First-principles data

CaMo2Ge2C (space group P4/mmm) by DFT-r2SCAN -> principal EFG component V_zz at the C site 2.96 ×10²¹ V/m², (V_xx − V_yy)/V_zz at the C site 0.00
LaMgNiSi2 (space group #119) by DFT-r2SCAN -> principal EFG component V_zz at the La site 4.27 ×10²¹ V/m², (V_xx − V_yy)/V_zz at the La site 0.00, unsigned quadrupole coupling constant (QCC) of La 21.3 MHz, highest zero-field quadrupole resonance frequency of the La nuclei 4.55 MHz, principal EFG component V_zz at the Mg site -0.46 ×10²¹ V/m², (V_xx − V_yy)/V_zz at the Mg site 0.00
rhenium tetraphosphide (space group #61) by DFT-r2SCAN -> principal EFG component V_zz at the Re site 16.2 ×10²¹ V/m², (V_xx − V_yy)/V_zz at the Re site 0.96, unsigned quadrupole coupling constant (QCC) of Re 761 MHz, highest zero-field quadrupole resonance frequency of the Re nuclei 202 MHz
Ti3CSbN (space group P-3m1) by DFT-r2SCAN -> principal EFG component V_zz at the C site 0.38 ×10²¹ V/m², (V_xx − V_yy)/V_zz at the C site 0.00, principal EFG component V_zz at the Sb site -24.1 ×10²¹ V/m², (V_xx − V_yy)/V_zz at the Sb site 0.00, unsigned quadrupole coupling constant (QCC) of Sb 317 MHz, highest zero-field quadrupole resonance frequency of the Sb nuclei 95.0 MHz
Zr6Ga2C (space group #14) by DFT-r2SCAN -> principal EFG component V_zz at the Ga site 3.95 ×10²¹ V/m², (V_xx − V_yy)/V_zz at the Ga site 0.15, unsigned quadrupole coupling constant (QCC) of Ga 16.3 MHz, highest zero-field quadrupole resonance frequency of the Ga nuclei 8.19 MHz, principal EFG component V_zz at the C site 0.21 ×10²¹ V/m², (V_xx − V_yy)/V_zz at the C site 0.96
Ag3NSeO3 (space group #161) by DFT-r2SCAN -> principal EFG component V_zz at the Se site -9.03 ×10²¹ V/m², (V_xx − V_yy)/V_zz at the Se site 0.00, principal EFG component V_zz at the O site 16.5 ×10²¹ V/m², (V_xx − V_yy)/V_zz at the O site 0.34, unsigned quadrupole coupling constant (QCC) of O 10.2 MHz, highest zero-field quadrupole resonance frequency of the O nuclei 3.01 MHz
LiRaCuF6 (space group P312) by DFT-r2SCAN -> principal EFG component V_zz at the Li site 0.015 ×10²¹ V/m², (V_xx − V_yy)/V_zz at the Li site 0.00, unsigned quadrupole coupling constant (QCC) of Li 0.015 MHz, highest zero-field quadrupole resonance frequency of the Li nuclei 0.007 MHz, principal EFG component V_zz at the Ra site -26.8 ×10²¹ V/m², (V_xx − V_yy)/V_zz at the Ra site 0.00
NiSi64 (space group #166) by DFT-r2SCAN -> principal EFG component V_zz at the Ni site 3.20 ×10²¹ V/m², (V_xx − V_yy)/V_zz at the Ni site 0.00, unsigned quadrupole coupling constant (QCC) of Ni 12.5 MHz, highest zero-field quadrupole resonance frequency of the Ni nuclei 6.27 MHz